{"formula": "gas-phase reaction Ti(tBu)Cl3 → TiCl3 + tBu", "xc": "PBE0-D3(BJ)", "initial-state Ti-C bond length for the ligand that is lost [angstrom]": 2.042, "Σ(Wiberg-Mayer bond orders) to the leaving ligand": 0.85, "relaxed force constant of the breaking bond [N/m]": 189, "atoms-in-molecules (AIM) charge on the leaving ligand in the reactant [e]": -0.24, "electronic dissociation energy to frozen fragments [kJ/mol]": 231}